Simulation summary

With r2SCAN, we obtain for Al2 Nb1 Ti3 (112̄0) (space group P3̄m1) a vacuum work function of 4.4 eV.
Calculations on Ga1 Ni6 Ta1 (112) (space group P4/mmm) (spin polarisation off) with PBEsol yield a vacuum work function of 5.1 eV.
With r2SCAN, we obtain for Ga2 Th1 (112) (space group I4₁/amd) a vacuum work function of 4.0 eV.
With r2SCAN, we obtain for Co2 N1 Zr6 (011) (space group P2₁/c) (spin polarisation off) a vacuum work function of 3.9 eV.
Calculations on the (110) surface of HfZn2Ge (space group P4/mmm) with r2SCAN yield a vacuum work function of 4.0 eV.
Calculations on Ca3 Pd4 Si4 (011) (space group Immm) with r2SCAN yield a vacuum work function of 2.8 eV.
With r2SCAN, we obtain for Pt2 Si1 Tm1 (211) (space group Pnma) a vacuum work function of 4.3 eV.
With PBEsol, we obtain for Ti₂GaC MAX phase (101̄0) (space group P6₃/mmc) a vacuum work function of 4.0 eV.
With r2SCAN, we obtain for B2 Ta3 (111) (space group P4/mbm) a vacuum work function of 4.6 eV.
With r2SCAN+rVV10, we obtain for Ge5 Ti6 (010) (space group Ibam) a vacuum work function of 4.5 eV.
Calculations on Cu1 Gd1 Mg2 (021) (space group Cmcm) with r2SCAN yield a vacuum work function of 3.7 eV.
With r2SCAN, we obtain for the (0001) surface of Y3MnCo8 (space group R-3m) a vacuum work function of 3.0 eV.
With r2SCAN, we obtain for Bi1 Sc2 Te1 (011) (space group Pbcm) a vacuum work function of 3.5 eV.
Calculations on β-diniobium nitride (202̄1) with PBEsol yield a vacuum work function of 3.5 eV.
With r2SCAN, we obtain for Ga3 Nb2 Zr3 (0001) (space group P6₃/mcm) a vacuum work function of 3.6 eV.
With r2SCAN, we obtain for the (20-1) surface of Pd8Ga2Te (space group C2/m) a vacuum work function of 4.7 eV.